DFT results

## hexagonal vanadium aluminum carbide (P63/mmc), vacancy-mediated migration of Ni, on Al's site, paired with a vacancy of Al
DFT (r2SCAN) results
remark: this method missed its lab check; diffusion in real samples may be far faster
activation energy of diffusion with equilibrium vacancies (against bulk Al): 3.98 eV

## hexagonal tantalum nitride (P-6m2), vacancy-mediated migration of Ga, on N's site, paired with a vacancy of N, rich limits set by the pure elements or spontaneous vacancies, ignoring other compounds
DFT (r2SCAN) results
remark: this method missed its lab check; may not be converged with the cell's size; diffusion in real samples may be far faster
activation energy of diffusion with equilibrium vacancies (Ta-rich): 5.91 eV
activation energy of diffusion with equilibrium vacancies (N-rich): 8.56 eV

## hexagonal zirconium diboride (P6/mmm), vacancy-mediated migration of Y, on Zr's site, paired with a vacancy of Zr, rich limits set by the pure elements or spontaneous vacancies, ignoring other compounds
optB86b-vdW on r2SCAN geometries results
remark: the same calculation in r2SCAN missed its lab check; may not be converged with the cell's size; diffusion in real samples may be far faster
activation energy of diffusion with equilibrium vacancies (Zr-rich): 11.47 eV
activation energy of diffusion with equilibrium vacancies (B-rich): 8.31 eV

## cubic ScAl (Pm-3m), vacancy-mediated migration of Nb, on Sc's site, paired with a vacancy of Sc, rich limits set by the pure elements or spontaneous vacancies, ignoring other compounds
optB86b-vdW on r2SCAN geometries results
remark: the same calculation in r2SCAN missed its lab check; the whole cell distorts, so it may depend on the cell's size; diffusion in real samples may be far faster
activation energy of diffusion with equilibrium vacancies (Sc-rich): 2.65 eV
activation energy of diffusion with equilibrium vacancies (Al-rich): 1.70 eV

## OsAl (Pm-3m), Sb migration by the vacancy mechanism, on Os's site, paired with a vacancy of Os, rich limits set by the pure elements or spontaneous vacancies, ignoring other compounds
DFT (r2SCAN) results
remark: this method missed its lab check; an upper bound; diffusion in real samples may be far faster
activation energy of diffusion with equilibrium vacancies (Os-rich): 4.30 eV
activation energy of diffusion with equilibrium vacancies (Al-rich): 3.42 eV

## RuTi (Pm-3m), Rh migration by the vacancy mechanism, on Ru's site, paired with a vacancy of Ru, rich limits set by the pure elements or spontaneous vacancies, ignoring other compounds
PBEsol on r2SCAN geometries results
remark: the same calculation in r2SCAN missed its lab check; an upper bound; diffusion in real samples may be far faster
activation energy of diffusion with equilibrium vacancies (Ru-rich): 6.83 eV
activation energy of diffusion with equilibrium vacancies (Ti-rich): 5.32 eV

## tetragonal Ru2Al3 (I4/mmm), vacancy-mediated migration of Mo, on Ru's site, paired with a vacancy of Ru, rich limits set by the pure elements or spontaneous vacancies, ignoring other compounds
RPBE on r2SCAN geometries results
remark: the same calculation in r2SCAN missed its lab check; an upper bound; diffusion in real samples may be far faster
activation energy of diffusion with equilibrium vacancies (Ru-rich): 5.05 eV
activation energy of diffusion with equilibrium vacancies (Al-rich): 3.36 eV

## cubic niobium monocarbide (Fm-3m), vacancy-mediated migration of Sc, on Nb's site, paired with a vacancy of Nb, rich limits set by the pure elements or spontaneous vacancies, ignoring other compounds
optB86b-vdW on r2SCAN geometries results
remark: the same calculation in r2SCAN missed its lab check; diffusion in real samples may be far faster
activation energy of diffusion with equilibrium vacancies (Nb-rich): 8.81 eV
activation energy of diffusion with equilibrium vacancies (C-rich): 8.68 eV

## TiTaN2 (I41/amd), Pd migration by the vacancy mechanism, an ordered alloy, on N's site, paired with a vacancy of N
optB86b-vdW on r2SCAN geometries results
remark: the same calculation in r2SCAN missed its lab check; diffusion in real samples may be far faster
activation energy of diffusion with equilibrium vacancies (against N2): 4.88 eV

## orthorhombic nickel monosilicide (Pnma), vacancy-mediated migration of Cd, on Si's site, paired with a vacancy of Si, axes b < a < c, rich limits set by the pure elements or spontaneous vacancies, ignoring other compounds
PBEsol on r2SCAN geometries results
remark: the same calculation in r2SCAN missed its lab check; an upper bound; diffusion in real samples may be far faster
activation energy of diffusion with equilibrium vacancies (Ni-rich): 2.43 eV
activation energy of diffusion with equilibrium vacancies (Si-rich): 3.61 eV

## MoSi2 (I4/mmm), Co migration by the vacancy mechanism, on Si's site, paired with a vacancy of Si, rich limits set by the pure elements or spontaneous vacancies, ignoring other compounds
PBEsol on r2SCAN geometries results
remark: the same calculation in r2SCAN missed its lab check; may not be converged with the cell's size; an upper bound; diffusion in real samples may be far faster
activation energy of diffusion with equilibrium vacancies (Mo-rich): 2.24 eV
activation energy of diffusion with equilibrium vacancies (Si-rich): 3.14 eV

## Pd2Si (P-62m), Os migration by the vacancy mechanism, on Pd's site, paired with a vacancy of Pd, rich limits set by the pure elements or spontaneous vacancies, ignoring other compounds
optB86b-vdW on r2SCAN geometries results
remark: the same calculation in r2SCAN missed its lab check; diffusion in real samples may be far faster
activation energy of diffusion with equilibrium vacancies (Pd-rich): 2.94 eV
activation energy of diffusion with equilibrium vacancies (Si-rich): 1.93 eV

## Ti2AlN (P63/mmc), Pd migration by the vacancy mechanism, on Al's site, paired with a vacancy of Al
DFT (r2SCAN) results
remark: this method missed its lab check; diffusion in real samples may be far faster
activation energy of diffusion with equilibrium vacancies (against bulk Al): 4.11 eV

## trigonal tantalum hemicarbide (P-3m1), vacancy-mediated migration of Re, on Ta's site, paired with a vacancy of Ta, rich limits set by the pure elements or spontaneous vacancies, ignoring other compounds
DFT (r2SCAN) results
remark: this method missed its lab check; a structure wasn't relaxed in its final electronic state; diffusion in real samples may be far faster
activation energy of diffusion with equilibrium vacancies (Ta-rich): 9.01 eV
activation energy of diffusion with equilibrium vacancies (C-rich): 7.91 eV

## orthorhombic dimolybdenum carbide (Pbcn), vacancy-mediated migration of Sn, on Mo's site, paired with a vacancy of Mo, axes a < c < b, rich limits set by the pure elements or spontaneous vacancies, ignoring other compounds
RPBE on r2SCAN geometries results
remark: the same calculation in r2SCAN missed its lab check; diffusion in real samples may be far faster
activation energy of diffusion with equilibrium vacancies (Mo-rich): 4.84 eV
activation energy of diffusion with equilibrium vacancies (C-rich): 4.57 eV

## orthorhombic iridium monosilicide (Pnma), vacancy-mediated migration of Bi, on Si's site, paired with a vacancy of Si, axes b < a < c, rich limits set by the pure elements or spontaneous vacancies, ignoring other compounds
RPBE on r2SCAN geometries results
remark: the same calculation in r2SCAN missed its lab check; an upper bound; diffusion in real samples may be far faster
activation energy of diffusion with equilibrium vacancies (Ir-rich): 2.72 eV
activation energy of diffusion with equilibrium vacancies (Si-rich): 4.04 eV

## tetragonal iridium oxide (P42/mnm), vacancy-mediated migration of Ge, on Ir's site, paired with a vacancy of Ir, rich limits set by the pure elements or spontaneous vacancies, ignoring other compounds
PBEsol on r2SCAN geometries results
remark: the same calculation in r2SCAN missed its lab check; diffusion in real samples may be far faster
activation energy of diffusion with equilibrium vacancies (Ir-rich): 7.69 eV
activation energy of diffusion with equilibrium vacancies (O-rich): 5.03 eV

## cubic zirconium carbide (Fm-3m), vacancy-mediated migration of Ge, on Zr's site, paired with a vacancy of Zr, rich limits set by the pure elements or spontaneous vacancies, ignoring other compounds
RPBE on r2SCAN geometries results
remark: the same calculation in r2SCAN missed its lab check; a lower path may be missing; diffusion in real samples may be far faster
activation energy of diffusion with equilibrium vacancies (Zr-rich): 8.32 eV
activation energy of diffusion with equilibrium vacancies (C-rich): 7.45 eV

## AuAl2 (Fm-3m), Cr migration by the vacancy mechanism, on Al's site, paired with a vacancy of Al, rich limits set by the pure elements or spontaneous vacancies, ignoring other compounds
PBEsol on r2SCAN geometries results
remark: the same calculation in r2SCAN missed its lab check; diffusion in real samples may be far faster
activation energy of diffusion with equilibrium vacancies (Au-rich): 2.19 eV
activation energy of diffusion with equilibrium vacancies (Al-rich): 2.87 eV

## trigonal diniobium nitride (P-31m), vacancy-mediated migration of Hf, on Nb's site, paired with a vacancy of Nb, rich limits set by the pure elements or spontaneous vacancies, ignoring other compounds
optB86b-vdW on r2SCAN geometries results
remark: the same calculation in r2SCAN missed its lab check; diffusion in real samples may be far faster
activation energy of diffusion with equilibrium vacancies (Nb-rich): 6.18 eV
activation energy of diffusion with equilibrium vacancies (N-rich): 4.61 eV

## TiSi (Pnma), Cr migration by the vacancy mechanism, on Ti's site, paired with a vacancy of Ti, axes b < c < a, rich limits set by the pure elements or spontaneous vacancies, ignoring other compounds
RPBE on r2SCAN geometries results
remark: the same calculation in r2SCAN missed its lab check; diffusion in real samples may be far faster
activation energy of diffusion with equilibrium vacancies (Ti-rich): 5.83 eV
activation energy of diffusion with equilibrium vacancies (Si-rich): 4.35 eV

## hexagonal tungsten carbide (P-6m2), vacancy-mediated migration of Pd, on W's site, paired with a vacancy of W, rich limits set by the pure elements or spontaneous vacancies, ignoring other compounds
optB86b-vdW on r2SCAN geometries results
remark: the same calculation in r2SCAN missed its lab check; diffusion in real samples may be far faster
activation energy of diffusion with equilibrium vacancies (W-rich): 9.57 eV
activation energy of diffusion with equilibrium vacancies (C-rich): 9.08 eV

## trigonal ditantalum nitride (P-31m), vacancy-mediated migration of Be, on Ta's site, paired with a vacancy of Ta, rich limits set by the pure elements or spontaneous vacancies, ignoring other compounds
PBEsol on r2SCAN geometries results
remark: the same calculation in r2SCAN missed its lab check; diffusion in real samples may be far faster
activation energy of diffusion with equilibrium vacancies (Ta-rich): 5.70 eV
activation energy of diffusion with equilibrium vacancies (N-rich): 4.11 eV

## hexagonal zirconium (P63/mmc), vacancy-mediated migration of Sn, on Zr's site, paired with a vacancy of Zr
optB86b-vdW on r2SCAN geometries results
remark: the same calculation in r2SCAN missed its lab check on differences between solutes
activation energy of diffusion with equilibrium vacancies: 2.96 eV
activation energy of diffusion at a fixed vacancy concentration: 0.79 eV

## cubic trinickel silicide (Pm-3m), vacancy-mediated migration of W, on Ni's site, paired with a vacancy of Ni, rich limits set by the pure elements or spontaneous vacancies, ignoring other compounds
optB86b-vdW on r2SCAN geometries results
remark: the same calculation in r2SCAN missed its lab check; an upper bound; diffusion in real samples may be far faster
activation energy of diffusion with equilibrium vacancies (Ni-rich): 2.23 eV
activation energy of diffusion with equilibrium vacancies (Si-rich): 1.63 eV

## hexagonal titanium diboride (P6/mmm), vacancy-mediated migration of Be, on Ti's site, paired with a vacancy of Ti, rich limits set by the pure elements or spontaneous vacancies, ignoring other compounds
PBEsol on r2SCAN geometries results
remark: the same calculation in r2SCAN missed its lab check; may not be converged with the cell's size; diffusion in real samples may be far faster
activation energy of diffusion with equilibrium vacancies (Ti-rich): 10.54 eV
activation energy of diffusion with equilibrium vacancies (B-rich): 7.15 eV